Calculated properties

LAK ΔSCF on r2SCAN geometries predicts that an O atom (neighbours Ga at 1.82 Å (which has 4 O), Zn at 1.95 Å (4 O), In at 2.09 Å (3 O); 2.6 Å from the defect) at an O vacancy (charge 0; the missing O was bonded to 1 In and 3 Zn; nearest metals In at 1.4 Å, Zn at 1.7 Å, Zn at 2.1 Å, Zn at 2.4 Å and Ga at 3.7 Å) in melt-quenched amorphous InGaZnO₄ (quench rate 270 K/ps) (remark: not checked against measurements; a learned potential made the glass) has an O 1s XPS binding energy shift vs. the mean over O atoms in the defect-free film of 0.34 eV.